Calculated properties

According to r2SCAN+rVV10 with PBEsol's Born charges and ε∞, rutile TiO2 with 2 Al_Ti and 1 V_O per 16-f.u. cell (lowest arrangement found, (101) film at +1% biaxial strain, space group P1, the ideal rutile cell's axes, single domain at 0 K and fixed strain) (remark: this method missed its lab check; the rutile cell can't hold a distortion that may lower it; functionals disagree over twofold along one direction; for one orientation of the dopants; the cell is polar, so this may be a frozen ferroelectric's response; undoped rutile TiO2 comes out much too soft) has a lowest eigenvalue of ε(0) of 70.0, an intermediate principal static dielectric constant of 151 and a maximum principal static relative permittivity of 377.